PdGa7 (space group Fm-3m) / TPSS / E_f: -0.13 eV atom⁻¹
YAu (space group P63/mmc) / GGA-PBEsol / E_f: -0.72 eV atom⁻¹
LaPd2Ga (space group R-3m) / r²SCAN-L / E_f: -0.83 eV atom⁻¹
MoNi2 (space group P6/mmm) / WC / E_f: -0.07 eV atom⁻¹
ordered Ga0.2Al0.8N (space group Imm2) / GGA-PBEsol / E_f: -1.28 eV atom⁻¹
SrFeCoP2 (space group I-4m2) / GGA-PBEsol / E_f: -0.94 eV atom⁻¹
In2HfZn3 (space group P4/mmm) / HSE / E_f: 0.04 eV atom⁻¹
SrGeF (space group R-3m) / LDA / E_f: -2.33 eV atom⁻¹
K2HSI (space group P21/m) / LDA / E_f: -1.24 eV atom⁻¹
cubic CdO2 / MACE-MPA-0 (machine-learned potential) / E_f: -0.71 eV atom⁻¹
ZnIn2SnSb4 (space group I-42m) / r²SCAN / E_f: -0.17 eV atom⁻¹
CaMnBr5Cl (space group P1) / r²SCAN+rVV10 / E_f: -1.58 eV atom⁻¹
Zr6N (space group P-31m) / r²SCAN-L / E_f: -0.56 eV atom⁻¹
Zn3SeTeS (space group Cc) / r²SCAN / E_f: -0.77 eV atom⁻¹
ScFeO3 (space group Amm2) / HSE (remark: not the ground state) / E_f: -2.69 eV atom⁻¹
ordered Rb0.8K0.2H (space group R-3m) / HSE / E_f: -0.19 eV atom⁻¹